Computed values

[v2-sregTM] Ca4S3 (space group R-3m), (10-11) surface, 10.2 Å film: near-Fermi-level density of states (DOS, window half-width ≈ 0.2 eV) = 0.344 states/eV per atom
[DFT (PBEsol)] Fe₄Al₃, (001)-oriented slab, thickness ≈ 10 Å, indexed as {100} in the underlying cubic cell, Si substituted for the outermost Al: near-Fermi-level density of states (DOS, window half-width ≈ 0.2 eV) = 0.580 states/eV per atom, electron spin polarization in an energy window around EF = -22.29 %, largest single-site spin moment (m_max) = 2.079 Bohr magnetons
[r2SCAN meta-GGA] rock-salt SnAs (space group Fm-3m), (110) surface, 4.0 Å film: near-Fermi-level density of states (DOS, window half-width ≈ 0.2 eV) = 0.734 states/eV per atom
[MVS] TiMo₂Ga₂(100) slab (space group P4/mbm, No. 127), film 16.7 angstroms in thickness: near-Fermi-level density of states (DOS, window half-width ≈ 0.2 eV) = 0.586 states/eV per atom
[HSE06 hybrid DFT] Ti₃TaMo₈(001) slab (space group Immm, No. 71), film 9.5 angstroms in thickness: near-Fermi-level density of states (DOS, window half-width ≈ 0.2 eV) = 0.725 states/eV per atom
[WC] Nb₃Pd, (010)-oriented slab, approx. thickness: 9 Å, orientation: {110} (parent cubic basis): near-Fermi-level density of states (DOS, window half-width ≈ 0.2 eV) = 1.029 states/eV per atom
[r2SCAN meta-GGA] SrAu₂ZnGa(100) slab (space group I4̄m2, No. 119), film 8.6 angstroms in thickness (remark: doubtful): near-Fermi-level density of states (DOS, window half-width ≈ 0.2 eV) = 0.468 states/eV per atom
[DFT-LDA] CaPd₂Sn(100) slab (space group Pna2₁, No. 33), film 11.2 angstroms in thickness: near-Fermi-level density of states (DOS, window half-width ≈ 0.2 eV) = 0.565 states/eV per atom
[HSE06 hybrid DFT] V₃Mo₃Sb₂(101̄0) slab (space group R32, No. 155), film 4.1 angstroms in thickness: near-Fermi-level density of states (DOS, window half-width ≈ 0.2 eV) = 0.534 states/eV per atom
[vdW-DF3-opt2] PdTaF₆ (space group C2/m, No. 12) (remark: doubtful: the average over energy may be far from the value at the Fermi level itself, and can even change the other way): near-Fermi-level density of states (DOS, window half-width ≈ 0.2 eV) = 0.711 states/eV per atom
[HSE06 hybrid DFT] MgPd₃Cu₂, (101̄0)-oriented slab, approx. thickness: 7 Å, orientation: {211} (parent cubic basis): near-Fermi-level density of states (DOS, window half-width ≈ 0.2 eV) = 0.192 states/eV per atom
[HSE06 hybrid DFT] Sc₂GaSn₃(001) slab (space group I4₁/amd, No. 141), film 15.1 angstroms in thickness: near-Fermi-level density of states (DOS, window half-width ≈ 0.2 eV) = 0.415 states/eV per atom
[HSE06 hybrid DFT] BaAg2 (space group P6/mmm): near-Fermi-level density of states (DOS, window half-width ≈ 0.2 eV) = 0.348 states/eV per atom, Fermi-surface average of vF = 6.705 10⁵ m/s
[r2SCAN+SOC] Pd₂Bi(101̄0) slab (space group P6̄2m, No. 189), film 13.3 angstroms in thickness: near-Fermi-level density of states (DOS, window half-width ≈ 0.2 eV) = 0.455 states/eV per atom
[DFT (PBEsol)] TiPt₅(100) slab (space group Cmmm, No. 65), film 5.8 angstroms in thickness: near-Fermi-level density of states (DOS, window half-width ≈ 0.2 eV) = 0.747 states/eV per atom
[r2SCAN+SOC] Au₂SnBi₂ (space group P2₁/m, No. 11) (remark: doubtful): near-Fermi-level density of states (DOS, window half-width ≈ 0.2 eV) = 0.371 states/eV per atom
[HSE06 hybrid DFT] TiPd₂Sn(100) slab (space group I4/mmm, No. 139), film 8.5 angstroms in thickness: near-Fermi-level density of states (DOS, window half-width ≈ 0.2 eV) = 0.691 states/eV per atom
[HSE06 hybrid DFT] Rh₂In₃(0001) slab (space group P3̄m1, No. 164), film 10.9 angstroms in thickness: near-Fermi-level density of states (DOS, window half-width ≈ 0.2 eV) = 0.450 states/eV per atom
[r2SCAN+D3(BJ)] rock-salt cerium monoxide(001) slab, film 7.4 angstroms in thickness: near-Fermi-level density of states (DOS, window half-width ≈ 0.2 eV) = 1.996 states/eV per atom
[HSE06 hybrid DFT] Ta₃TiC₄ (space group R3̄m, No. 166): near-Fermi-level density of states (DOS, window half-width ≈ 0.2 eV) = 0.248 states/eV per atom
[r2SCAN+D3(BJ)-ATM+SOC] ordered Ti₂Ga₀.₅Al₀.₅N(112̄0) slab (space group P6̄m2, No. 187), film 7.4 angstroms in thickness: near-Fermi-level density of states (DOS, window half-width ≈ 0.2 eV) = 0.574 states/eV per atom
[DFT (PBEsol)] MoNiB2 (space group P21/m): near-Fermi-level density of states (DOS, window half-width ≈ 0.2 eV) = 0.258 states/eV per atom, arithmetic mean of the Voigt and Reuss shear moduli = 166.7 GPa, polycrystalline Young's modulus (Hill) = 423.7 GPa, VRH Poisson's ratio = 0.271, aggregate compressional wave velocity VP = 8.114 km s⁻¹, shear sound speed (polycrystalline) = 4.548 km s⁻¹
[DFT (PBEsol)] Y2ZnAl (space group Fm-3m), (110) surface, 12.6 Å film: near-Fermi-level density of states (DOS, window half-width ≈ 0.2 eV) = 0.951 states/eV per atom
[HISS] VPd₃(0001) slab (space group P6₃/mmc, No. 194), film 8.8 angstroms in thickness (remark: doubtful: the cells may be in different spin or electronic states, so their differences needn't come from the stated change): near-Fermi-level density of states (DOS, window half-width ≈ 0.2 eV) = 0.411 states/eV per atom, electron spin polarization in an energy window around EF = 25.66 %, largest single-site spin moment (m_max) = 2.480 Bohr magnetons
[r2SCAN meta-GGA] PtNi₂CuAl₂(110) slab (space group P4mm, No. 99), film 4.1 angstroms in thickness: near-Fermi-level density of states (DOS, window half-width ≈ 0.2 eV) = 0.705 states/eV per atom
[r2SCAN meta-GGA] Pd₂NiAu(101̄0) slab (space group R3̄m, No. 166), film 6.4 angstroms in thickness: near-Fermi-level density of states (DOS, window half-width ≈ 0.2 eV) = 0.720 states/eV per atom, electron spin polarization in an energy window around EF = -54.04 %, largest single-site spin moment (m_max) = 1.206 Bohr magnetons
[DFT (PBEsol)] zirconium ditelluride (ZrTe₂) (space group C2/m, No. 12): near-Fermi-level density of states (DOS, window half-width ≈ 0.2 eV) = 0.332 states/eV per atom
[HSE06 hybrid DFT] Co₂NiAg (space group I4/mmm, No. 139): near-Fermi-level density of states (DOS, window half-width ≈ 0.2 eV) = 0.403 states/eV per atom, electron spin polarization in an energy window around EF = -49.94 %, largest single-site spin moment (m_max) = 2.132 Bohr magnetons
[HSE06 hybrid DFT] SrMgLaIn (space group P4mm), (110) surface, 13.9 Å film: near-Fermi-level density of states (DOS, window half-width ≈ 0.2 eV) = 0.696 states/eV per atom
[DFT (PBEsol)] Ta₄Al₅ (space group I4/mmm, No. 139): near-Fermi-level density of states (DOS, window half-width ≈ 0.2 eV) = 0.373 states/eV per atom, arithmetic mean of the Voigt and Reuss shear moduli = 85.25 GPa, polycrystalline Young's modulus (Hill) = 216.3 GPa, C11 = 279.7 GPa, C12 = 65.12 GPa, C13 = 116.0 GPa
[DFT-LDA] CoAu₃Al₆ (space group P3m1, No. 156): near-Fermi-level density of states (DOS, window half-width ≈ 0.2 eV) = 0.218 states/eV per atom
[DFT-LDA] Ba₂Zn(110) slab (space group I4/mmm, No. 139), film 14.3 angstroms in thickness: near-Fermi-level density of states (DOS, window half-width ≈ 0.2 eV) = 1.008 states/eV per atom